Computed values

reaction MoH2Cp2* → MoHCp2* + H* on Mo(110) precovered with 4.6 H per nm², in-plane cell area 1.75 nm² / harmonic transition-state theory on r2SCAN+rVV10//rev-vdW-DF2 (remark: the same calculation in rev-vdW-DF2 missed its lab check on clean surfaces' barriers; an adsorbate's ring lies on the surface, and has nearly left its metal; may be too fast, as any rise to the separated fragments isn't counted) / decadic logarithm of the forward rate coefficient in s⁻¹ at 200 °C 11.8 / decadic logarithm of the forward rate coefficient in s⁻¹ at 300 °C 12.1 / decadic logarithm of the forward rate coefficient in s⁻¹ at 400 °C 12.2
the reaction Ru(MeCp)2* → Ru(MeCp)* + (MeCp)* on Ru(0001) precovered with 7.5 NH per nm², 1.59 nm² cell / harmonic transition-state theory on optB88-vdW//rev-vdW-DF2 (remark: the same calculation in rev-vdW-DF2 missed its lab check on clean surfaces' barriers; the layer has a lower arrangement that the search missed; DFT didn't follow the whole path; may be too fast, as any rise to the separated fragments isn't counted) / decadic logarithm of the forward rate coefficient in s⁻¹ at 200 °C -8.6 / decadic logarithm of the forward rate coefficient in s⁻¹ at 300 °C -4.8 / decadic logarithm of the forward rate coefficient in s⁻¹ at 400 °C -2.1 / log10 of the reactive uptake coefficient at 300 °C, excluding site blocking by the layer -12.5
reaction IrCp(CO)2* → IrCp(CO)* + CO* on Ir(211) precovered with 7.7 O per nm², in-plane cell area 1.82 nm² / harmonic transition-state theory on optB88-vdW//rev-vdW-DF2 (remark: the same calculation in rev-vdW-DF2 missed its lab check on clean surfaces' barriers; an adsorbed state may be short-lived; may be too fast, as any rise to the separated fragments isn't counted) / decadic logarithm of the forward rate coefficient in s⁻¹ at 200 °C 10.9 / decadic logarithm of the forward rate coefficient in s⁻¹ at 300 °C 11.1 / decadic logarithm of the forward rate coefficient in s⁻¹ at 400 °C 11.2
the reaction HCHO* → CH2* + O* on Rh(111) precovered with 2.5 Me-amd per nm², 1.57 nm² cell, Me-amd: N,N'-dimethylacetamidinate / harmonic transition-state theory on optB88-vdW//rev-vdW-DF2 (remark: the same calculation in rev-vdW-DF2 missed its lab check on clean surfaces' barriers) / decadic logarithm of the forward rate coefficient in s⁻¹ at 200 °C 1.5 / decadic logarithm of the forward rate coefficient in s⁻¹ at 300 °C 3.6 / decadic logarithm of the forward rate coefficient in s⁻¹ at 400 °C 5.0 / log10(k_rev/s⁻¹) at 300 °C, per site at unit coverages 1.7